Computed values

[r2SCAN] RuGaSbO6 [P42nm]: first moment of the normalized gallium partial phonon density of states = 228 1/cm, first moment of the normalized ruthenium partial phonon density of states = 275 1/cm, first moment of the normalized antimony partial phonon density of states = 235 1/cm, first moment of the normalized oxygen partial phonon density of states = 490 1/cm
[r2SCAN+U] Sn2CrBa3O9 [C2/m]: first moment of the normalized barium partial phonon density of states = 117 1/cm, first moment of the normalized chromium partial phonon density of states = 292 1/cm, first moment of the normalized tin partial phonon density of states = 216 1/cm, first moment of the normalized oxygen partial phonon density of states = 378 1/cm